Computed values

YOS (Cmce) by HSE06 -> ion-clamped dielectric constant 5.23, refractive index n 2.29, birefringence δ 0.337, optical reflectivity at photon energies below Eg 0.153, electronic polarizability 6.95 Å³ per formula unit
La3BeCrS7 (P63) by r2SCAN and HSE06 -> ion-clamped dielectric constant 6.34, phonon contribution to the static permittivity 9.86, refractive index n 2.52, birefringence δ 0.060, optical reflectivity at photon energies below Eg 0.186, electronic polarizability 41.0 Å³ per formula unit
tin(II) carbonate (Pnma) by HSE06 -> ion-clamped dielectric constant 3.62, refractive index n 1.90, birefringence δ 0.306, optical reflectivity at photon energies below Eg 0.097, electronic polarizability 7.60 Å³ per formula unit
CdI2-type vanadium diiodide by HSE06 -> ion-clamped dielectric constant 4.51, refractive index n 2.12, birefringence δ 0.216, optical reflectivity at photon energies below Eg 0.129, electronic polarizability 12.6 Å³ per formula unit
BaCu2CrS4 (I222) by HSE06 -> ion-clamped dielectric constant 6.77, refractive index n 2.60, birefringence δ 0.274, optical reflectivity at photon energies below Eg 0.198, electronic polarizability 28.4 Å³ per formula unit
plutonium(III) oxysulfide (P-3m1) by r2SCAN+U and PBEsol+U -> ion-clamped dielectric constant 6.44, phonon contribution to the static permittivity 14.5, refractive index n 2.54, birefringence δ 0.044, optical reflectivity at photon energies below Eg 0.189, electronic polarizability 14.1 Å³ per formula unit
CsC3ON3 (P21/c) by HSE06 -> ion-clamped dielectric constant 2.56, refractive index n 1.60, birefringence δ 0.272, optical reflectivity at photon energies below Eg 0.053, electronic polarizability 11.7 Å³ per formula unit
zirconium oxysulfate (Pnma) by HSE06 -> ion-clamped dielectric constant 2.71, refractive index n 1.65, birefringence δ 0.080, optical reflectivity at photon energies below Eg 0.060, electronic polarizability 9.80 Å³ per formula unit